With MACE-MPA-0 (machine-learned potential), we obtain for Ga6NP2As3 in P3m1 an elastic stiffness c44 of 30.19 GPa, a ν_VRH of 0.324, an empirical-model Hv of 4.434 GPa, a polycrystalline P-wave velocity of 4.848 km s⁻¹, a shear sound speed (polycrystalline) of 2.473 km s⁻¹ and a Debye temperature (elastic) of 300.3 K.